Ni4NaO5 (C2/m), double counting: following, bands: r2scan, kelvin: 600 by r²SCAN+DMFT at 600 K => resistivity's change with a tenth of the assumed scattering rate 8 %, paramagnet's electronic thermal conductivity at 600 K by DMFT 2.1 W/(m K)